Simulation summary

We ran HSE06 on the V_Al[0] defect (12-fold site) in hexagonal BaPt4Al6 (space group #187) (33-atom cell, from the pure elements) (remark: doubtful: it includes the strain energy of another functional's geometry) and found that its formation energy is 2.3 eV. When the V_In[0] defect in tetragonal MnAu5In (space group #123) (28-atom cell, from the pure elements) is calculated with HSE06 (remark: doubtful: it includes the strain energy of another functional's geometry), the formation energy is 1.5 eV. When the V_C[0] defect in tetragonal RbCuC2 (space group #131) (32-atom cell, from the pure elements) is calculated with MACE-MPA-0 (machine-learned potential), the formation energy is 3.4 eV. We ran r²SCAN on the V_Ta[0] defect (site 1 of 2) in orthorhombic Ta3Nb2C5 (space group #71) (50-atom cell, from the pure elements) and found that its formation energy is 3.8 eV.